clean Cu(111) compared with amorphous SiO2 with an OH density of 4.1 nm⁻², initial uptake of isopropoxodimethylaluminium with no inhibitor, precursor partial pressure 10 Pa by transition-state theory on r²SCAN+rVV10 (no better than guessing on published processes) (remark: this method missed its lab check on sticking probabilities; first steps on ideal surfaces, not a film's selectivity; one patch of a glass that a learned potential made; the reference surface relaxed to a lower form; the slab has a lower form; this approach missed its lab check on selectivity; uptake on Cu(111) may be too high; uptake on SiO2 may be too high) => log10 of the Cu(111)/SiO2 uptake rate ratio at 150 °C 0.0, log10 of the Cu(111)/SiO2 uptake rate ratio at 250 °C 0.0, log10 of the Cu(111)/SiO2 uptake rate ratio at 350 °C 0.0